DFT results

GaAl2Te3 (space group C2/m) by PBEsol+D3(BJ) => formation energy -0.24 eV/atom
LaYAg2 (space group Fm-3m), (110) face, 5.2 Å thick film by r2SCAN+SOC => electron work function 2.96 eV